crystal, case, method, remark, result
H-terminated Si(001)-(2×1) under +3.0% in-plane strain, "reaction SiCl2(g) + H* → SiHCl2* (insertion in a surface bond) at a surface Si atom, surface cell area 2.51 nm²", ωB97M-V//r2SCAN+rVV10 with a CCSD(T) cluster correction, not checked against measurements, "pre-reaction adsorption energy, negative when bound -0.59 eV; product energy referenced to the separated reactants -1.98 eV"
α-cristobalite SiO2(101) surface with a single-silanol density of 4.9 nm⁻², "reaction O-H* + SiH(NMe2)3 → O-Si(NMe2)3* + H2 (first ligand exchange), surface cell area 1.63 nm²", RPBE//r2SCAN+rVV10, not checked against measurements, "pre-reaction adsorption energy, negative when bound 0.31 eV; net reaction energy including product desorption, from separated reactants to separated products -0.55 eV; ΔE_rxn from the separated reactants to the adsorbed products, prior to desorption -0.55 eV; E_des of the gaseous product 0.00 eV"